DFT (r2SCAN) run on reduced-density amorphous InGaZnO4 (ρ = 5.53 g cm⁻³), nearest metal to an H on metal at interstitial H (charge -1) (remark: such values missed their lab check; a learned potential made the glass; some sites include a lasting rearrangement of the glass; most sites probably have a lower form) finished: size of the quadrupole coupling C_Q of ⁶⁷Zn (mean over 15 sites where that is Zn) = 21.1 MHz, size of the quadrupole coupling C_Q of ⁶⁷Zn (lowest of 15 sites where that is Zn) = 10.8 MHz, size of the quadrupole coupling C_Q of ⁶⁷Zn (highest of 15 sites where that is Zn) = 38.1 MHz, scatter (1σ) of the size of the quadrupole coupling C_Q of ⁶⁷Zn (over 15 sites where that is Zn) = 8.8 MHz, size of the quadrupole coupling C_Q of ⁶⁷Zn (mean over the 8 sites where it's bonded to 3 O and 1 H) = 22.8 MHz, size of the quadrupole coupling C_Q of ⁶⁷Zn (mean over the 6 sites where it's bonded to 4 O and 1 H) = 20.0 MHz